DFT (LDA) gives ordered GeMgSeS0.5Te0.5 (No. 8) (remark: doubtful: it includes the strain energy of another functional's geometry) an energy of mixing ΔE_mix (reference states: Ge2Mg2S3Te and Ge2Mg2Se3Te, both in space group Cm) of 7.123 meV per atom. DFT (LDA) gives Ge2Mg2SeS2Te (Cm) (remark: doubtful: it includes the strain energy of another functional's geometry) an energy of mixing ΔE_mix (reference states: Ge2Mg2S3Te and Ge2Mg2Se3Te, both in space group Cm) of -0.097 meV per atom.